We ran HISS on Sb_Se× (site 2 of 2) in In4SbSe3 [No. 139] (simulation box of 32 atoms) and found that its mean density of states in a window of roughly ±0.4 eV centred on EF is 0.267 states/eV per atom. We ran GGA-PBEsol on CaNb3O8 [No. 8] and found that its mean density of states in a window of roughly ±0.4 eV centred on EF is 0.259 states/eV per atom. We ran vdW-DF-cx+U on AmO2 [No. 225] and found that its maximum site-projected spin moment is 5.668 μ_B. When Mg3Y3PtAgAl [No. 174] is calculated with HSE06, the mean density of states in a window of roughly ±0.4 eV centred on EF is 0.484 states/eV per atom. When Mg_Ti in TiAu2 [No. 139] (20% Mg doping) is calculated with PBEsol+DMFT, the long-time d-shell moment in the paramagnet (maximum over sites) is 0.255 μ_B and the largest equal-time local magnetic moment of any d shell is 1.665 μ_B. When the (101) face of W3B2 [No. 127] (7.0 Å thick film) is calculated with r²SCAN, the surface formation energy is 3.5 J/m^2. When the (101) face of Y5RhPd4 [No. 123] (13.5 Å thick film) is calculated with HSE06, the mean density of states in a window of roughly ±0.2 eV centred on EF is 0.436 states/eV per atom. We ran r²SCAN on ordered YGa2Sc0.5Al0.5N4 [No. 38] (remark: doubtful) and found that its harmonic average of the effective mass of holes over crystal directions is 2.162 m₀. When vanadium on the Sn site (next to 2 S and 4 Te) in TiSn3S4Te4 [No. 5] (site fraction 1/6) is calculated with GGA-PBEsol, the substitution energy E_sub is -1.1 eV. When Ti5MoMn6 [No. 71] is calculated with PET-OMat-S (machine-learned potential), the Hill-averaged shear modulus GH is 69.18 GPa, the polycrystalline Young's modulus (Hill) is 183.6 GPa, the Poisson's ratio (Voigt–Reuss–Hill average) is 0.327, the longitudinal sound speed in the polycrystalline material is 6.213 km/s, the shear sound speed (polycrystalline) is 3.152 km/s and the Debye temperature from elastic wave velocities is 444.9 K. We ran HSE06 on vanadium on the Mo site in Ta3MoAsP3 [No. 38] (25% V doping) and found that its mean density of states in a window of roughly ±0.4 eV centred on EF is 0.253 states/eV per atom. When Mg3RuPd2Ge3 [P-62m] is calculated with r²SCAN, the volume is 16 A^3/atom.